Ba3LaSb2 (space group Immm)
functional: r2SCAN+rVV10
ΔEf: -1.05 eV/atom

Sr2PBr (space group #166), rubidium-for-strontium substitution
functional: the study of a defect (r2SCAN+rVV10, against HSE06's band edges, with one trapped carrier's self-interaction removed)
energy of formation of the defect with the Fermi energy at the gap centre, in the growth limit that favours it: 1.31 eV

PtRhAs (space group #225), (1 1 1) surface
functional: r2SCAN+rVV10
WF: 4.76 eV

Y3RbS4 (space group #166)
functional: r2SCAN+rVV10
total magnetic moment per atom: 0.00 μB per atom

AlGe2AsO8 (space group Cmmm)
functional: DFT-r2SCAN
total magnetic moment per atom: 0.00 μB per atom

ordered ThTe1.5Se0.5 (space group #11)
functional: r2SCAN+rVV10
bulk modulus B: 76 GPa

Sc3K3PoSe5 (space group #189)
functional: DFT-r2SCAN
ΔEf: -1.75 eV/atom

NaCuO2 (space group P21/c)
functional: r2SCAN+U+rVV10
crystal density: 4.57 g/cc
decomposition energy (negative if stable): -63 meV/atom

Ga2Cu2TeSe3 (space group #5)
functional: DFT-r2SCAN
volume: 23.1 Å³ per atom

VTaTh2N6 (space group #14)
functional: DFT-HSE06
calculated minimum direct energy gap: 0.51 eV

RaSn2Se5 (space group P21/c)
functional: r2SCAN+rVV10
volume: 30.1 Å³ per atom

Ce(CO3)(OH)2 (space group #4)
functional: r2SCAN+rVV10
shear modulus G: 37 GPa
Young's modulus of elasticity: 95 GPa

ordered Ta1.25Nb0.75C (space group #11), neutral carbon monovacancy
functional: DFT-r2SCAN
net magnetic moment of the vacancy supercell relative to the pristine supercell: 0.00 Bohr magnetons

Ce3P4O16 (space group #1)
functional: r2SCAN+U
shear modulus G: 38 GPa
Young's modulus of elasticity: 87 GPa

V2PdO6 (space group #2)
functional: r2SCAN+U+rVV10
crystal density: 4.06 g/cc
decomposition energy (negative if stable): 88 meV/atom

IrY2Ge6 (space group #64), (1 1 1) surface
functional: DFT-r2SCAN
WF: 4.02 eV